Simulation summary

crystal & space group & system & method & defect formation energy [eV] \\
\hline
Ba4 S2 Sb1 & P21/m & neutral point defect Ba(i), 28-site supercell, all Δμ = 0 relative to the elemental phases & PBEsol & 1.93 \\
Ta2W2SSe7 & Pm & neutral Se vacancy (site 7 of 7), 24-atom cell, from the pure elements & rVV10 & 3.05 \\
C1 Rh2 Ru1 Y1 & P4/mmm & neutral point defect Ru(Rh), 30-site supercell, all Δμ = 0 relative to the elemental phases & PBEsol & 0.42 \\
Co1 Ni5 Pt6 & P4/mmm & neutral point defect V(Ni) (site 2 of 3), 48-site supercell, all Δμ = 0 relative to the elemental phases & SevenNet-l3i5 (machine-learned potential) & 0.91 \\